Formula & Case & Functional & Remark & Result \\
\hline
Si(100)-(2×1) with one Si–NH2 and one Si–H on every dimer (same-side NH2 ordering along the row) & reaction N-H* + Zr(NMe2)4 → N-Zr(NMe2)3* + HNMe2 (first ligand exchange), slab area 1.18 nm² per cell & transition-state theory on HSE06-D3(BJ)//r²SCAN+rVV10 & r2SCAN+rVV10 missed its lab check on barriers & log10 of the rate constant (s⁻¹) for reaction from the adsorbed state at 100 °C 6.8; log10 of the rate constant (s⁻¹) for reaction from the adsorbed state at 200 °C 7.8; log10 of the rate constant (s⁻¹) for reaction from the adsorbed state at 300 °C 8.5; log10 of the rate constant (s⁻¹) for reaction from the adsorbed state at 400 °C 8.9 \\
otherwise H-passivated Si(001)-2×1 surface & reaction SnH3* + H* → SnH2* + H2(g) (elimination from an adsorbed fragment; the group's H leaves with the other site's H) at neighbouring atoms of two dimers in one row (Ge-SnH3 and Ge-H), periodic surface cell, 2.36 nm² & transition-state theory on RPBE//r²SCAN+rVV10 & not checked against measurements; a spin crossing wasn't calculated & log10[k(400 °C)/s⁻¹] 2.5; log10[k(600 °C)/s⁻¹] 5.1; log10[k(800 °C)/s⁻¹] 6.8; log10[k(1000 °C)/s⁻¹] 8.0 \\
amorphous SiO2 surface bearing 4.1 OH groups per nm² & reaction O-H* + O-Zr(NMe2)3* → (O)2Zr(NMe2)2* + HNMe2 (later ligand exchange; following O-H* + Zr(NMe2)4 → O-Zr(NMe2)3* + HNMe2; the grafted Zr is bonded to one O of the surface), periodic surface cell, 1.45 nm² & transition-state theory on RPBE//r²SCAN+rVV10 & r2SCAN+rVV10 missed its lab check on barriers; may be largely strain; one patch of a glass that a learned potential made & log10[k(100 °C)/s⁻¹] 9.4; log10[k(200 °C)/s⁻¹] 10.0; log10[k(300 °C)/s⁻¹] 10.5; log10[k(400 °C)/s⁻¹] 10.8 \\